| Compound | Symmetry | System | Method | Remark | Result |
|---|---|---|---|---|---|
| Al–N bond cleavage in Al(OH)2(H2O)-NHAl(OH)2(H2O) (a cluster model of AlN) by HCl in aqueous solution | - | 3 further explicit waters, etchant at 1 mol/L, its parts already together, direct path with no adduct | ωB97M-V/SMD//B3LYP-D4 | this method missed its lab check; includes the metal's uptake of water; the metal may hold too few waters; forms with a further bridge, which can be much lower, were left out | Eel(reactant complex) − Eel(separated reactants) -123.6 kJ/mol; electronic energy of the transition state relative to the separated reactants (Al-Cl forms and Al-N breaks) -51.4 kJ/mol; Eel(product complex) − Eel(separated reactants) -153.3 kJ/mol |
| Sb2Te3 | - | Sb knock-on, tetradymite structure, bonded to 6 Te, 140-atom cell at 0 K, at r2SCAN+rVV10's lattice, kicked along [-1 0.13 0.87 0.07], 18° from pointing at a bonded neighbour, on a line that passes 0.9 Å from the Te atom 2.8 Å ahead, one trajectory after a recoil of 32.6 eV | r2SCAN molecular dynamics | - | time of maximum E_pot 178.4 fs; PKA displacement magnitude Δr at maximum E_pot 3.29 Å; Sb–Sb distance of closest approach in the simulation cell 2.35 Å; minimum Sb–Te distance reached in the cell 1.86 Å; Te–Te distance of closest approach in the simulation cell 1.92 Å |
| hydroxylated (0001) surface of α-Al2O3 with a bridging OH coverage of 15.3 per nm² | - | ordered monolayer of the aminosilane C16H34F3NSi (O-H* + R-SiMe2(NMe2) → O-SiMe2R* + HNMe2, R = 12,12,12-trifluorododecyl), 2.56 molecules per nm², 2 per cell | rev-vdW-DF2 | this kind of calculation missed its lab check | d_SAM (top uncoated-surface atom to top adsorbate atom, excl. H) 11.7 Å |
| zircon-type HfO4Si | - | nitrogen–yttrium complex (N(O)–Y(Hf)), charge 0, spin 1, about Cs symmetry, nucleus: Y with 7 O at 2.19 to 2.38 Å and 1 N at 2.68 Å, part of the defect, 2.68 Å from the atom with the most spin | r2SCAN on HSE06 geometries | the isotropic part lacks core polarization | A_iso(⁸⁹Y) 1.13 MHz; A_dip(⁸⁹Y) (A∥ = A_iso + 2A_dip) -1.30 MHz |
| a-In–Ga–Zn–O with cation ratio In:Ga:Zn = 10:1:1 | - | O atom (bonded to 3 In and 1 Ga at 1.85 to 2.38 Å), defect-free, quenched sample 5 | r2SCAN | such values missed their lab check; a learned potential made the glass | ¹⁷O C_Q -3.80 MHz; quadrupole asymmetry parameter η 0.69 |
| adsorbate-free Ta (110) facet | - | O atom (bonded to H and C, and to 2 Ta of the surface) of intact adsorbed iPrOH, coverage 0.81 per nm² | r2SCAN on r2SCAN+rVV10 geometries | at best metastable, as a reacted form is lower | net Bader charge of the oxygen atom in the ground state -1.30 e; Bader charge of O with the core hole (hole charge included) -1.03 e; adsorbate's uptake of Bader electrons in response to core ionisation (overstates the charge transfer) 0.55 |
| wurtzite GaN | P63mc | Cd on Ga's site next to Fe on Ga's site, in its lowest form at each charge | HSE06 | not checked against measurements | lowest principal elastic dipole moment at charge 0 (positive sign: defect expands the lattice) 6.5 eV; second-largest principal component of the elastic dipole tensor for charge state 0 (positive if the defect expands the lattice) 12.0 eV; highest principal component of the elastic dipole tensor, P_max (charge state 0, positive for expansion of the host) 12.2 eV |
| Zr diffusion along the symmetric tilt grain boundary of hcp Ru with boundary plane (10-12) and tilt axis [1-210] | - | - | RPBE | the same calculation in r2SCAN missed its lab check | energy of the segregated solute minus that at its most stable site in bulk Ru -0.94 eV |
| CNb | Fm-3m | zirconium at the niobium position (Zr(Nb)) | PBEsol on r2SCAN geometries | not checked against measurements; the ideal crystal is unstable in this method | defect formation energy of dissolved Zr, chemical potentials fixed by bulk Zr and bulk Nb -0.66 eV |
| Zn(C2H5)2 on C2H5-precovered Mo(110) (3.6 C2H5/nm²) | - | 1.12 nm² cell | RPBE//rev-vdW-DF2 | the same calculation in rev-vdW-DF2 missed its lab check on clean surfaces; the layer rearranges into a higher form than its reference, and a lower one may exist; an adsorbed state may be short-lived; it may split as it lands | ΔE_ads relative to the clean surface (positive = weaker adsorption) 0.72 eV |
| slab model of the orthorhombic Pca21 HfO2 (001) surface (free-standing, 6 cation layers) | - | polar axis c, 1×2 cell, with 2 × (OH⁻ added on the positive face and H⁺ added on the negative face), doped with 2 Lu for Hf and 1 O vacancy per 52 Å² cell, dopants in the outermost cation layer at the polarization's negative face | r2SCAN+rVV10 | this method missed its lab check; includes a rearrangement of a face with the dopants in the middle | Lu segregation energy relative to the film centre, negative when favourable -0.206 eV per Lu |
| Al2Cu | I4/mcm | Ru_Cu-C_i pair, θ phase structure, 96-site supercell, 2.39 Å apart, sharing 2 host neighbours, C beside 4 Al | PBEsol on rescaled r2SCAN geometries | not checked against measurements | binding energy of the complex (positive if association is favoured) 0.228 eV |